DFT results

Within LC-ωPBE, the Si_3≡Si• defect near the interface of SiO2 on Si-strained Si0.75Ge0.25(001) (0.8 Å into the Si0.75Ge0.25 from interface 2, total charge 0, reaction: Si• + HCl → Si-Cl + H) (remark: one path at one site in one model; not checked against measurements) is found to have a reaction energy from separated reactants to separated products of 1.13 eV.
Within r²SCAN+rVV10, a dangling bond on a Ge atom back-bonded to two Ge and one Si, near the interface between SiO2 and unstrained Si0.25Ge0.75(001) (0.5 Å into the Si0.25Ge0.75 from interface 2, total charge 0, reaction: Ge• + HF → Ge-F + H) (remark: one path at one site in one model; not checked against measurements) is found to have a reaction energy from separated reactants to separated products of 0.95 eV.